Computed values

At the DFT-r2SCAN level, Ca₂Y₅Fe₂ [Cmce] shows a Fe–Fe nearest-neighbor distance of 2.24 angstrom, a nearest-neighbour Y–Fe distance of 3.00 angstrom and a Ca–Ca nearest-neighbor distance of 3.75 angstrom.